DFT results

## glassy silicon calcium oxynitride (Si0.85Ca0.15O0.705N0.763)
DFT-r2SCAN results
remark: a learned potential made the glass
static dielectric constant: 8.51

## glassy Si0.5Ba0.34Zr0.16Ox
r2SCAN+rVV10 results
remark: a learned potential made the glass
density: 4.085 g/cm³
Young's modulus: 56.0 GPa
mean coordination of the cations: 5.60
mean bond length: 2.272 Å
formation energy: -3.24 eV/atom